Calculated properties

r²SCAN molecular dynamics predicts that one impact of a neutral 25 eV He atom on bare (100) face of W (0° off-normal, 0 K slab, initial line of flight 0.77 Å from W in the top layer and 1.23 Å from W at z = 1.5 Å, depth z positive into the slab from the outermost host atom) (remark: one trajectory, not a mean) has a kinetic energy of the substrate at t = 37.8 fs of 2.77 eV and a kinetic energy of the substrate at t = 79.7 fs of 1.31 eV.
r²SCAN molecular dynamics predicts that one impact of a neutral 5 eV H atom on clean Si(100)-p(2×2) with buckled dimers (0° off-normal, 0 K slab, initial line of flight 1.79 Å from Si in the top layer and 0.84 Å from Si at z = 1.4 Å, depth z positive into the slab from the outermost host atom) (remark: the total energy wasn't well conserved; one trajectory, not a mean) has a kinetic energy of the substrate at t = 0.3 fs of 0.00 eV, a kinetic energy of the substrate at t = 2.3 fs of 0.00 eV, a kinetic energy of the substrate at t = 4.2 fs of 0.00 eV, a kinetic energy of the substrate at t = 6.1 fs of 0.01 eV, a kinetic energy of the substrate at t = 7.9 fs of 0.02 eV and a kinetic energy of the substrate at t = 9.8 fs of 0.04 eV.
r²SCAN molecular dynamics predicts that one impact of a neutral 14 eV Ar atom on graphite(0001) (incident at 60° from the normal, on a line that passes 1.74 Å from C at the top and 1.03 Å from C at the top, slab at 0 K, depths below the host's highest atom, negative above it) (remark: one trajectory, not a mean) has a kinetic energy of the substrate at t = 43.7 fs of 0.91 eV, a kinetic energy of the substrate at t = 51.1 fs of 1.44 eV, a kinetic energy of the substrate at t = 70.3 fs of 1.85 eV, a kinetic energy of the substrate at t = 89.6 fs of 2.11 eV, a kinetic energy of the substrate at t = 108.9 fs of 1.92 eV and a kinetic energy of the substrate at t = 128.1 fs of 1.59 eV.
r²SCAN molecular dynamics predicts that one impact of a neutral 4 eV Xe atom on bare (111) face of Pt (45° off-normal incidence, aimed along a line 1.84 Å from one top-layer Pt atom and 1.91 Å from another, substrate temperature 0 K, depths relative to the highest substrate atom, negative above it) (remark: one trajectory, not a mean) has a kinetic energy of the substrate at t = 502.7 fs of 0.48 eV.